First-principles data

compound & symmetry & case & theory & remark & result \\
\hline
adsorbate-free Mo(110) & - & gain peak (mostly the symmetric C-H stretch of CH3 bonded to Si) in the infrared difference spectrum (after less before, reacting groups only, field normal to the surface, 20 cm-1 line width) of the step SiHMe3 → SiMe3* + H*, computational cell 1.1 nm² in area & r2SCAN+rVV10 & such values missed their lab check in r2SCAN+rVV10; the product may have lower forms & ω$_{harm}$ 2994 cm^-1 \\
a-Si$_{3}$N$_{4}$ with 4.3 NH$_{2}$ sites/nm² and 4.3 NH sites/nm² & - & band of the symmetric N-H stretch of weakly hydrogen-bonded NH2 bonded to Si (one mode per cell) at the reacting site after the step N-H* + SiMe3(NMe2) → N-SiMe3* + HNMe2, computational cell 1.2 nm² in area & GGA-PBEsol & such values missed their lab check in r2SCAN+rVV10; one small patch, and a learned potential made the glass; the product may have lower forms & ω$_{harm}$ 3305 cm^-1 \\
low-cristobalite SiO$_{2}$(101) (single-silanol coverage: 4.9 nm⁻²) & - & band of the symmetric Hf-C stretch of CH bonded to two C and Hf (mixed with the skeletal bend at Hf bonded to five C and three O; one mode per cell) at the reacting site after the step O-Hf(C5H5)(NMe2)(OH)* + H2O → O-Hf(C5H5)(OH)2* + HNMe2 (earlier: HfCp(NMe2)3 binds at O-H and loses NMe2 as HNMe2, then H2O replaces the grafted group's NMe2 with OH, releasing HNMe2), computational cell 1.6 nm² in area & rev-vdW-DF2 & such values missed their lab check in r2SCAN+rVV10; the product may have lower forms; less sure, as it couples to atoms that were held & ω$_{harm}$ 294 cm^-1 \\
hydroxylated (-111)-oriented monoclinic HfO$_{2}$ surface with 2.3 × 10¹⁴ terminal and 2.3 × 10¹⁴ bridging OH per cm² & - & band of the umbrella of CH3 bonded to Al and Hf (one mode per cell) at the reacting site after the step O-H* + AlMe3 → O-AlMe2* + CH4, computational cell 1.3 nm² in area & r2SCAN+rVV10 & such values missed their lab check in r2SCAN+rVV10; the product may have lower forms & ω$_{harm}$ 1260 cm^-1; harmonic wavenumber after deuteration (H → D) 965 cm^-1 \\
alpha-aluminum(III) oxide & No. 167 & nitrogen substituting for oxygen paired with magnesium substituting for aluminum, charge +2, C1 symmetry, local vibrational mode: the only one & r²SCAN & its lab check passed, but had no case like this; may lie within the host's longitudinal optical band & harmonic vibrational wavenumber 907 cm^-1; harmonic frequency ω with nitrogen-15 substituted for the defect's nitrogen-14 atom 890 cm^-1; harmonic vibrational frequency with ¹⁸O substituted for ¹⁶O at an O site 1.49 Å from the defect N atom 895 cm^-1 \\
gallium monoarsenide & - & silicon substituting for arsenic paired with antisite gallium on the arsenic sublattice, charge -1, Cs symmetry, local vibrational mode: the 3rd highest of 3 & r²SCAN & the structure may be metastable in r2SCAN; a nearby empty level may soften the modes too much & harmonic vibrational wavenumber 328 cm^-1; ω$_{harm}$ (64-site cell, 1 k-point) 314 cm^-1; harmonic frequency with the defect's ²⁸Si replaced by ³⁰Si 319 cm^-1 \\
amorphous InGaZnO$_{4}$ surface with 6.9 OH groups per nm² & - & band of the O-H stretch of OH bonded to Ga and Hf (one mode per cell) at the reacting site after the step O-H* + HfCl4 → O-HfCl3* + HCl, computational cell 1.2 nm² in area & GGA-PBEsol & such values missed their lab check in r2SCAN+rVV10; one small patch, and a learned potential made the glass; the product may have lower forms & ω$_{harm}$ 3657 cm^-1 \\
(110)-oriented silicon with hydrogen surface termination outside the reaction site & - & band of the antisymmetric deformation of GeH3 bonded to Si (mixed with the antisymmetric deformation of GeH3 bonded to Ge; 2 modes per cell) at the reacting site after the step Ge2H6(g) → GeH3* + GeH3* (at two bonded surface atoms (bare Si and bare Ge)), computational cell 1.3 nm² in area & GGA-PBEsol & the product may have lower forms & intensity-weighted centroid of the harmonic frequencies 838 cm^-1 \\